Calculated properties

At the r2SCAN, with faces that a learned potential relaxed and DFT didn't level, Zn4V2O9 (P21) shows an E_form of a 5 nm particle from MLFF-relaxed slabs not re-relaxed in DFT of -1.987 eV atom⁻¹.
At the BEEF-vdW, on RPBE's structures level, a (01-11)-oriented trigonal GaPt2Mg2 surface (P-3m1) (slab: large) shows a ΔE_ads of H* (DFT, BEEF-vdW) of -0.16 eV, a CO adsorption energy (BEEF-vdW) of -0.74 eV and a BEEF-vdW adsorption energy of H relative to that of CO of 0.58 eV.
According to HSE06+D3, rhombohedral MoW7S16 (R3m) has an E_f of -0.92 eV atom⁻¹.
According to r2SCAN+rVV10, orthorhombic KCdO3C3N3 (Pnma) has a net magnetic moment μ of 0.00 μB/atom.
According to r2SCAN+rVV10, the (131) surface of Sc3Te (Cmcm) has a surface energy γ of 1.15 J/m2.
According to B3LYP, tetragonal TiSi15S32 (I-4) has an E_f of -0.73 eV atom⁻¹.
According to r2SCAN, orthorhombic Au2Ge (Cmmm) has a crystal density of 11.57 g/cm³, an energy above the lowest-energy combination of other phases of 151 meV atom⁻¹, a cohesive energy (E_coh) of 3.42 eV atom⁻¹ and a DOS at E_F of 0.32 per eV per atom.
At the r2SCAN+rVV10 level, a (111)-oriented cubic PbLa3O surface (Pm-3m) shows a surface energy γ of 1.07 J/m2.
At the r2SCAN+rVV10 level, the (041) surface of HfTe5 (Cmcm) shows a surface energy γ of 0.23 J/m2.
At the r2SCAN level, the neutral point defect V_Co in cubic Co7Fe9 (Pm-3m) (Co-rich limit) shows an E_f of 2.13 eV.
According to r2SCAN, monoclinic Sn11AgO24 (P2/m) has a crystal density of 6.85 g/cm³, an energy above the lowest-energy combination of other phases of 51 meV atom⁻¹ and a cohesive energy (E_coh) of 4.64 eV atom⁻¹.
According to r2SCAN, monoclinic CrAl16Ga8In7O48 (C2) (remark: the magnetic order is undecided) has a largest local moment of 2.55 μB, a magnetic polarization J of 0.04 T and a ferromagnetic stabilization energy relative to the lowest competing magnetic order of 0.0 meV per magnetic atom.
According to r2SCAN+rVV10, orthorhombic BiLaSe3 (Pnma) has a calculated band gap E_g of 1.45 eV.
At the r2SCAN level, tetragonal Au2Mg4Ca (P4_2/mnm) shows an average volume per atom of 21.9 Å³/atom.
At the r2SCAN+U level, rhombohedral MgCrTiP3O12 (R3c) shows a K_0 of 142 GPa.
According to r2SCAN, a (101)-oriented tetragonal CoThSi3 surface (I4mm) (without spin polarization) has a surface energy γ of 1.67 J/m2.